binary-encounter-Bethe (BEB) theory on G0W0 levels//ωB97X-D3(BJ) predicts that gaseous CaS (name: calcium monosulfide) (remark: not checked against measurements) has a ⟨σ_ion v⟩ for Maxwellian electrons at kT_e = 2 eV of 4.8e-15 m³/s, a ⟨σ_ion v⟩ for Maxwellian electrons at kT_e = 3 eV of 1.9e-14 m³/s, a ⟨σ_ion v⟩ for Maxwellian electrons at kT_e = 5 eV of 6.4e-14 m³/s and a ⟨σ_ion v⟩ for Maxwellian electrons at kT_e = 10 eV of 1.8e-13 m³/s. PBEsol on r2SCAN+rVV10 geometries predicts that a free-standing (201) film of 8 cation layers cut from antipolar orthorhombic (Pbca) HfO2 (indexed on a 10.0 × 5.2 × 5.0 Å cell, with 6 H2O taken up on each face per 74 Å² cell) (remark: not checked against measurements; some molecules are loosely bound and turn easily; sensitive to the arrangement of H) has an absolute vacuum-level difference between the two surfaces of 0.00 eV. DFT (r2SCAN) gives a Zn atom (bonded to 4 O; 3.20 Å from the defect) at interstitial H (charge -1; as a hydroxyl; nearest metals Ga at 2.4 Å, Ga at 2.6 Å, Zn at 2.6 Å, Zn at 2.8 Å and Zn at 3.0 Å) in gallium zinc oxide (amorphous, 1 Ga per 2 Zn) (remark: not checked against measurements; a learned potential made the glass; metals trap two of the electrons, and in HSE06 such forms are almost never as stable as charge +1; without the cell's charged background, about 0.2 eV higher per unit of positive charge; with the core hole its sign may differ) a Zn 1s XPS binding energy shift (initial-state approximation) referenced to the mean of all Zn sites in the defect-free film of 0.13 eV and an initial-state Zn 1s core-level binding energy shift relative to the same atom in the defect-free structure of 0.12 eV. ωB97M-V/SMD//B3LYP-D4 gives the aqueous cleavage of the Ge-O bond of Ge(OH)-OGeOH (a cluster model of GeO) by acid hydrolysis with H3O⁺ (3 further explicit waters, etchant at 1 mol/L, associative path) (remark: this method missed its lab check) a Δ‡G at 25 °C (greatest increase from the reactants or any preceding local minimum) of 29.4 kJ/mol, a log10 of the Eyring rate constant per bond (s⁻¹) at 25 °C and 1 M etchant of 7.6 and a log k_2 (Eyring, per bond, k_2 in M⁻¹ s⁻¹, 25 °C, infinite dilution) of 7.6. harmonic transition-state theory on r2SCAN+rVV10//rev-vdW-DF2 predicts that CCO* → C2* + O* on Al/Cu-terminated η2-CuAl(001) (axes b < c < a) (remark: the same calculation in rev-vdW-DF2 missed its lab check on barriers; the surface itself rearranges) has a log₁₀ of the forward rate constant k_f (s⁻¹) at 200 °C of 3.5, a log₁₀ of the forward rate constant k_f (s⁻¹) at 300 °C of 5.1, a log₁₀ of the forward rate constant k_f (s⁻¹) at 400 °C of 6.2 and a log₁₀(k_−1/s⁻¹), reverse step, per site with θ = 1 for each reacting adsorbate, T = 300 °C of 1.0. r2SCAN on HSE06 geometries gives interstitial Ni in α-Al2O3 in R-3c (charge +3, spin 1/2, about Ci symmetry, nucleus: O with 1 Ni at 1.85 Å and 4 Al at 1.92 to 2.20 Å, 1.85 Å from the atom with the most spin, mean of 2 alike) (remark: in a test radical the isotropic part was over 25% off the all-electron value) a Fermi contact hyperfine coupling a_iso of ¹⁷O of -10.7 MHz and an anisotropic part b of the ¹⁷O hyperfine interaction (A∥ = a_iso + 2b) of -0.86 MHz. HSE06 on r2SCAN geometries predicts that a Ga atom (with a share of the trapped electrons; neighbours O at 1.83 and 1.90 Å; H at 1.65 Å; nearest metal In at 2.86 Å; 1.37 Å from the defect) at an O vacancy with one H 2.3 Å away (charge -1; as H on metal; the missing O was bonded to 2 In and 1 Ga; the metals nearest to the vacant site are Ga at 1.4 Å, In at 1.8 Å, In at 2.2 Å, Ga at 3.3 Å and Zn at 3.5 Å) in a-InGaZnO4 obtained at a quenching rate of 3 K ps⁻¹ (remark: such values missed their lab check; a learned potential made the glass; metals trap two of the electrons, and in HSE06 such forms are almost never as stable as charge +1) has a C_Q (e²qQ/h) of ⁷¹Ga of 11.9 MHz and an EFG tensor asymmetry of 0.42. PBE0-D3(BJ)/SMD//B3LYP-D4 predicts that the reaction of the OH⁻ anion with SiH(GeH3)(SiH3)–GeH3 (model compound for SiGe) that cleaves the Si–Ge linkage in water (extra explicit waters: 3, etchant: 1 M, mechanism: associative) (remark: this method missed its lab check) has a Gibbs free energy of the reactant complex relative to the separated reactants at 25 °C of 28.5 kJ/mol, a ΔG‡(TS1) vs. separated reactants (Si–O formation, 25 °C) of 56.6 kJ/mol, a free-energy difference at 25 °C (first intermediate, an adduct, minus separated reactants) of 32.2 kJ/mol, a Gibbs free energy of the second intermediate (bond cleaved, new group on the central atom) relative to the separated reactants at 25 °C of 33.2 kJ/mol, a relative Gibbs energy of the third transition state (hydrogen transfer, 25 °C, separated reactants = 0) of 37.0 kJ/mol and a ΔG_PC relative to isolated reactants (T = 25 °C) of -25.9 kJ/mol. DD-PBE0 on HSE06 geometries predicts that a Si-on-N antisite defect adjacent to Ti incorporated on the Si sublattice in beta-Si3N4 (charge +2, spin 3/2, on the N site with 3 Si at a mean 1.74 Å, about Cs symmetry, nucleus: Si with 3 N at 1.73 to 1.76 Å, 2.56 Å from the atom with the most spin, mean of 2 alike) (remark: the ground state is unsure; the isotropic part lacks core polarization) has a ²⁹Si Fermi contact term of -60.5 MHz and a b(²⁹Si) (A∥ = a + 2b) of -6.09 MHz. RPBE predicts that Si2N2O in Cmc21 (sinoite-type structure with c < b < a, uniaxial tensile loading along [100], all other stress components relaxed to zero) (remark: the same calculation in r2SCAN missed its lab check; in r2SCAN an instability sets in before the peak) has an ideal tensile strength (first maximum of the true stress) of 63.7 GPa. DFT-PBEsol gives the band of the antisymmetric N-H stretch of weakly hydrogen-bonded NH2 bonded to Hf (one mode per cell) at the reacting site before the step N-H* + N-Hf(NH2)3* → (N)2Hf(NH2)2* + NH3 (earlier: HfCl4 binds at N-H and loses Cl as HCl, then NH3 replaces the grafted group's Cl with NH2, releasing HCl (three times)) on saturated AlN(10-10) with one Al–NH2 bond per topmost Al and one N–H bond per topmost N (lateral cell size 0.9 nm²) (remark: not checked against measurements; another conformer than in r2SCAN+rVV10; rough, from few k-points) an infrared intensity per cell, sum of the two in-plane polarizations of 39 km/mol. RPBE//rev-vdW-DF2 predicts that Rh(CH2CHCH2)(CO)2* → Rh(CH2CHCH2)(CO)* + CO* on Rh(211) with 7.5 CO/nm² preadsorbed (simulation cell of 1.07 nm² in the surface plane) (remark: the layer rearranges into a higher form than its reference, and a lower one may exist; the reactant is unbound in this method, so this means little) has an energy barrier for the surface reaction from the adsorbed initial state of 0.73 eV. RPBE//r2SCAN+rVV10 predicts that the reaction WF5* → WF4* + F* (further dissociation; following WF6 → WF5* + F*; the grafted W is bonded to four Al of the surface) on uncovered Al(111) surface (1.10 nm² slab cell) (remark: not checked against measurements; a structure isn't fully relaxed; the initial surface has a lower form; the starting surface has a lower form) has an energy of reaction to the product, lowest-energy site found of -0.85 eV. LAK on r2SCAN geometries predicts that an O atom (bonded to 2 In and 1 Ga; 3.93 Å from the defect) at interstitial H (charge +1; as a hydroxyl; nearest metals Zn at 2.4 Å, Zn at 2.5 Å, Zn at 2.7 Å, Zn at 2.8 Å and Ga at 3.1 Å) in amorphous In-Ga-Zn oxide (In:Ga:Zn = 3:1:2) (remark: such values missed their lab check; a learned potential made the glass) has a ¹⁷O NMR quadrupolar coupling parameter C_Q of 4.63 MHz. PBEsol on HSE06 geometries predicts that Cr incorporated on the Mg sublattice in B1 MgO (charge 0, spin 2, about D4h symmetry, nucleus: Mg with 6 O at 2.05 to 2.11 Å, 4.23 Å from the atom with the most spin, mean of 4 alike) (remark: the isotropic part lacks core polarization) has an A_iso(²⁵Mg) of -0.80 MHz and a b(²⁵Mg) = (A∥ − a)/2 of -0.09 MHz. harmonic transition-state theory on rev-vdW-DF2 predicts that the reaction Si3H8* → SiH3SiH2SiH2* + H* on Co/Si-terminated CoSi(100) precovered with 3.4 CH2CHCH2 per nm² (1.17 nm² cell) (remark: this method missed its lab check on clean surfaces' barriers; the layer rearranges into a higher form than its reference, and a lower one may exist) has a log10(s_r) at 300 °C, with s_r the reactive sticking coefficient without blocking by the layer of 0.0. DFT (r2SCAN) predicts that N incorporated on the O sublattice adjacent to Si incorporated on the Y sublattice in cubic Y2O3 in Ia-3 (charge +2, on the Y site with 6 O at 2.25 to 2.33 Å, atom: Y with 5 O at 2.17 to 2.27 Å and 1 N at 2.41 Å, 2.4 Å from the defect) has a net Bader charge on Y in the ground state of 2.17 e and a Bader charge difference Δq of Y (defective minus pristine crystal) of -0.03 e. DFT (r2SCAN) predicts that C incorporated on the O sublattice adjacent to Si incorporated on the Ga sublattice in β-Ga2O3 (charge 0, at a 3-fold site of O and a 4-fold site of Ga, C1 symmetry, local vibrational mode: the 2nd highest of 4) (remark: its lab check passed, but had no case like this; may lie within the host's longitudinal optical band) has a ²⁸Si→³⁰Si isotope shift of the harmonic frequency for the defect's Si atom of -8.6 cm^-1. r2SCAN ΔSCF on r2SCAN+rVV10 geometries predicts that an N atom (bonded to 2 C and W, and to Si of the surface; one of 2 alike) of intact adsorbed W(NtBu)2(NMe2)2 on bare (010) surface of NiSi (space group Pnma, b < a and b < c) (adsorbate coverage of 0.44 per nm²) (remark: its lab check passed, but had no case like this; the thin slab distorts; the surface is metastable, as it has a lower form; partly dissociated, with a bond stretched by over 18%) has a N 1s core-level binding energy (CLBE, Fermi-level reference, aligned to one measured peak) of 399.17 eV. DFT-PBEsol gives wurtzite ZnO alloyed with Na and Ga at 4.17% and 4.17% of the cation sites, respectively (no applied stress, one quasirandom Zn44Na2Ga2O48 supercell, single-domain homogeneous reversal by way of the h-BN-type structure) (remark: the same calculation in r2SCAN+rVV10 missed its lab check; real films switch at far lower fields) an intrinsic switching field from the maximum slope of the energy path, forward of 18.7 MV/cm and a theoretical intrinsic coercivity from the steepest slope of the polarization-reversal path, backward of 18.1 MV/cm. ωB97M-V/SMD//B3LYP-D4 gives the second intermediate of Si-O bond cleavage by F⁻ in water, computed on the SiF3-OSiH3 cluster model of SiO2 (2 further explicit waters, etchant at 1 mol/L, associative path; at this point: adduct) a Wiberg bond index of the Si–O bond to the leaving group of 0.56, an intrinsic atomic orbital partial charge on the central silicon atom of 1.98 e and an intrinsic atomic orbital (IAO) charge of the departing oxygen of -1.03 e. B2GP-PLYP-D3(BJ)//ωB97X-D3(BJ) gives the gas-phase dissociation NbF5(NHMe2) → NbF5 + HNMe2 (remark: not checked against measurements) a bond strength (BDE, 0 K) of 1.45 eV. LAK on r2SCAN geometries gives an O atom (bonded to 1 In and 2 Ga; 3.96 Å from the defect) at an O vacancy with one H 2.8 Å away (charge -1; as H on metal; the missing O was bonded to 3 Ga; the metals nearest to the vacant site are Ga at 1.5 Å, Ga at 1.7 Å, Ga at 2.2 Å, Ga at 3.2 Å and Ga at 3.3 Å) in amorphous In-Ga oxide (In:Ga = 1:5) (remark: such values missed their lab check; a learned potential made the glass; metals trap two of the electrons, and in HSE06 such forms are almost never as stable as charge +1) a ¹⁷O NMR quadrupolar coupling parameter C_Q of 4.10 MHz. DFT (r2SCAN) predicts that Ga on Si's site next to interstitial Cu in alpha-quartz SiO2 in P3221 (charge 0) (remark: such values missed their lab check) has an initial-state O 1s core-level binding-energy shift relative to the perfect crystal, averaged over 2 atoms 1.4 Å from the defect center of -0.12 eV, a defect-induced change in the 1s binding energy of one oxygen atom 2.7 Å from the center of the defect (initial-state model, relative to the perfect crystal) of -0.84 eV, a defect-induced change in the 2p binding energy of one silicon atom 2.7 Å from the center of the defect (initial-state model, relative to the perfect crystal) of -0.19 eV, a defect-induced change in the 2p binding energy of one silicon atom 2.8 Å from the center of the defect (initial-state model, relative to the perfect crystal) of -0.20 eV, a defect-induced change in the 1s binding energy of one oxygen atom 2.9 Å from the center of the defect (initial-state model, relative to the perfect crystal) of -0.81 eV and a defect-induced change in the 1s binding energy of one oxygen atom 3.3 Å from the center of the defect (initial-state model, relative to the perfect crystal) of 1.19 eV.